According to DFT (PBE), Co8Zn5B4 (space group Cmmm, orthorhombic) has a unit-cell edge length a of 8.058 Å, a b of 15.87 Å and a lattice constant c of 2.696 Å.